Computed values

Formula  Symmetry  System  Method  Remark  Result
Ba2La4SO7  R3m  +3% (0001) biaxial strain  PBEsol  without LO-TO splitting  highest optical phonon frequency at Γ 436 cm-1
LaYAuZn  F-43m  -  HSE06  -  compression modulus 66 GPa
BaSrIn  F-43m  -  rev-vdW-DF2  -  calculated band gap 0.00 eV
hafnia (HfO2)  P42/nmc  +1.2% (100) biaxial strain  revTPSS  -  strain energy per atom 2.678 meV atom⁻¹; average in-plane normal stress (+ tensile, − compressive) 3.452 GPa
Ga3Al2P4Sb  R3m  -  MACE-MPA-0 (machine-learned potential)  -  V/N 22.3 A^3/atom
CrSnGe  I4mm  -  HSE06  -  V/N 15.9 A^3/atom
YAlWS6  P312  -  PBEsol  -  G_Hill 21.15 GPa; VRH Young's modulus 57.85 GPa; C11 133.2 GPa; C12 75.24 GPa; C13 55.24 GPa; C33 71.04 GPa
AuLaO2  R-3m  on the lattice of AgLaO2  PET-MAD-S 1.6 (machine-learned potential)  -  wavenumber of the lowest-lying optical phonon at the Brillouin zone centre (negative if imaginary) 82.97 cm-1
KZn2BO3Cl2  R32  -  LDA  -  calculated minimum direct band gap 4.109 eV
Zn2Si  Fm-3m  -  PET-MAD-S 1.6 (machine-learned potential)  without LO-TO splitting  highest optical phonon frequency at Γ 211 cm-1
full-Heusler MnCo2Sn  -  -1.5% (001) biaxial strain  r2SCAN  -  D_calc 9.310 g cm⁻³; avg. NN distance r_NN 2.566 angstrom; smallest first-neighbour distance of manganese 2.566 angstrom; longest Mn bond length in the first coordination shell 2.566 angstrom; relative change in the (001) interplanar spacing 1.694 %
Zn3PdAg  C2/c  under an applied pressure of 2.5 GPa  PET-OMAD-S (machine-learned potential)  -  wavenumber of the lowest-lying optical phonon at the Brillouin zone centre (negative if imaginary) 37.67 cm-1